First-principles data

Crystal & Symmetry & System & Method & Remark & Direct multiphonon capture cross-section at 300 K (electron capture at charge 0) [cm²] \\
\hline
beta-Si₃N₄ & P6₃/m & point defect Hᵢ, net spin 1 μB at charge 0 and 0 μB at charge -1, in a metastable form at charge 0 & HISS + one-dimensional multiphonon theory with HSE06 coupling & one charge is never the lowest (negative U); such values missed their lab check badly, and real capture can be far faster & 1.3e-20 \\